Calculated properties

With RPBE, we obtain for Mn in place of Ti at the (131) twin boundary in C54-phase TiSi2 (1.37 at./nm² of solute, a < b < c) (remark: not checked against measurements) an E_seg at the most stable site vs. the same site type in bulk TiSi2 (negative if bound) of -0.33 eV.